Computed values

Q: What does r²SCAN give for an Au atom occupying a Ga lattice site in wurtzite GaN (P6_3mc) (charge state -2)?
A: The displacement of Au from the lattice site is 0.40 Å.